Q: What does r2SCAN+rVV10 give for an unsupported 8-cation-layer HfO2 (100) slab cleaved from the tetragonal P42/nmc phase (Miller indices referred to a 3.6 × 3.6 × 5.2 Å cell, 5 H2O adsorbed per 37 Å² surface cell on each side) (remark: not checked against measurements; it may have no barrier to the lower form; only metastable)?
A: The surface stress fxx (x along the 5.16 Å cell edge, tensile > 0) is 1.22 N/m, the diagonal component of the surface stress tensor perpendicular to the 5.16 Å lattice vector (tension taken as positive) is 3.53 N/m and the abs. shear surface stress (along the 5.16 Å cell axis) is 0.13 N/m.